DFT results

At the PBEsol ΔSCF on r2SCAN+rVV10 geometries level, a surface Ga atom (bonded to 5 O; 1.8 Å below the adsorbate-free surface's top heavy atom) beside reacted SiH2I2 (split into SiH2 (on O) and 2 × I (on Ga)) on clean β-Ga2O3(010) surface (coverage 0.73 per nm²) (remark: its lab check passed, but had no case like this; the surface is metastable, as it has a lower form; its calibration, in a metal, may not carry over; other products may be lower) shows a binding energy Eb of the gallium 2p3/2 level with respect to the vacuum level of the surface without adsorbates (calibrated to one measured line) of 1123.56 eV. According to PBEsol ΔSCF on r2SCAN+rVV10 geometries, a surface Ga atom (bonded to 3 N, and to Cl of the adsorbate; 0.1 Å below the adsorbate-free surface's top heavy atom; Ga-N 1.88 to 1.97 Å, Ga-adsorbate Cl 2.52 Å) beside intact adsorbed Si2Cl6 on pristine GaN(10-10) (coverage 1.01 per nm²) (remark: its lab check passed, but had no case like this; partly dissociated, with a bond stretched by over 18%; its calibration, in a metal, may not carry over; at best metastable, as a reacted form is lower) has a binding energy Eb of the gallium 2p3/2 level with respect to the vacuum level of the surface without adsorbates (calibrated to one measured line) of 1122.80 eV. According to r2SCAN ΔSCF on r2SCAN+rVV10 geometries, a surface Ga atom (bonded to 3 As, and to O of the adsorbate; 0.5 Å below the adsorbate-free surface's top heavy atom) beside reacted H2O2 (split into H2O (on Ga) and O (on As and Ga)) on pristine GaAs(110) (coverage 0.74 per nm²) (remark: its lab check passed, but had no case like this; its calibration, in a metal, may not carry over; other products may be lower) has a binding energy Eb of the gallium 2p3/2 level with respect to the vacuum level of the surface without adsorbates (calibrated to one measured line) of 1121.92 eV.